Simulation summary

Crystal, Space group, Method, Average volume per atom [A^3/atom]
PdPtAuCu2, #8, r²SCAN, 14.3
LaNiSiN, #129, r²SCAN, 15.2
Hf2TiS3Se3, #146, rVV10, 23.2
Cs2NaRhCl6, #225, r²SCAN, 27.2